PET-MAD-S 1.6+D3(BJ) (machine-learned potential) predicts that trigonal Y2InN3 [P-3m1] (at 15 GPa) has a cell volume per atom of 13 Å^3/atom. DFT-LDA gives AgCuS [Cmcm] a compression modulus of 63 GPa. PBE0@PBE gives a two-dimensional (2D) nanosheet of ordered In0.5Ga0.5Se (+1.5% biaxial strain in its plane) (remark: doubtful) an ionization potential of 6.7 eV. PET-OMat-S (machine-learned potential) gives monoclinic MoCrSb4 [P2] (-3% biaxial strain in the (010) plane) a strain energy of 22.87 meV/atom and a direction-averaged in-plane stress σip (positive for tension) of -5.228 GPa.